Calculations on Ti3RhMnCo [I4/mmm] with r2SCAN yield a heat of formation of -0.51 eV/atom.
With HSE06, we obtain for Ba3Pd3Zn3CdSi2 [Cm] a heat of formation of -0.51 eV/atom.
Calculations on TaRuRhGa [No. 216] with LDA yield a heat of formation of -0.51 eV/atom.
Calculations on TiGaSb [No. 129] with r2SCAN+SOC yield a heat of formation of -0.35 eV/atom.